Simulation summary

According to DFT-HSE06, substitutional H on an O site (H_O) in low-density amorphous InGaZnO4 (5.53 g/cm³) (mean over 3 sites with 3×In + 1×Ga around each) (remark: a learned potential made the glass; not checked against measurements) has a vacancy-filling energy per H relative to H2 gas, with charge 0 empty and +1 filled and the Fermi energy at the conduction-band minimum (negative if favorable) of 0.17 eV and a vacancy-filling energy per H relative to H2 gas, with charge +2 empty and +1 filled and the Fermi energy at the conduction-band minimum (negative if favorable) of -0.43 eV.
At the DFT-HSE06 level, one H atom captured in an O vacancy in a-InGaZnO_x (In:Ga:Zn = 10:1:1) (mean across sites) (remark: a learned potential made the glass; not checked against measurements) shows a vacancy-filling energy per H relative to H2 gas, with charge 0 empty and +1 filled and the Fermi energy at the conduction-band minimum (negative if favorable) of -0.57 eV and a vacancy-filling energy per H relative to H2 gas, with charge +2 empty and +1 filled and the Fermi energy at the conduction-band minimum (negative if favorable) of -0.03 eV.
According to DFT-HSE06, a substitutional H on an O site in amorphous gallium zinc oxide (Ga/Zn = 1/1) (mean across sites) (remark: a learned potential made the glass; not checked against measurements) has a vacancy-filling energy per H relative to H2 gas, with charge 0 empty and +1 filled and the Fermi energy at the conduction-band minimum (negative if favorable) of 0.15 eV and a vacancy-filling energy per H relative to H2 gas, with charge +2 empty and +1 filled and the Fermi energy at the conduction-band minimum (negative if favorable) of -1.16 eV.
According to DFT-HSE06, one H atom captured in an O vacancy in a-InGaZnO_x (In:Ga:Zn = 1:3:2) (mean over 3 sites with 2 In + 1 Ga + 1 Zn around the site) (remark: a learned potential made the glass; not checked against measurements) has a vacancy-filling energy per H relative to H2 gas, with charge 0 empty and +1 filled and the Fermi energy at the conduction-band minimum (negative if favorable) of 0.25 eV and a vacancy-filling energy per H relative to H2 gas, with charge +2 empty and +1 filled and the Fermi energy at the conduction-band minimum (negative if favorable) of -0.80 eV.